DFT results

monoclinic HfO2 (space group P21/c), S on O's site, on the O site with 3 Hf neighbours at a mean 2.08 Å, net spin 0 μB at charge 0 and 1 μB at charge -1
functional: HSE06 hybrid DFT
remark: the host also self-traps holes; such energies were too low in their lab check
photon energy of vertical emission on hole capture at charge -1, if radiative: 4.72 eV